Calculated properties

[HSE06] Pb5SnS5Te in P3m1, No. 156, (11-20) biaxial strain, ε = -3%: DOS within ~0.4 eV of EF = 0.035 states/eV per atom
[LDA] Sn5Si7 in Cm, No. 8, under 1.5 GPa: DOS within ~0.4 eV of EF = 0.136 states/eV per atom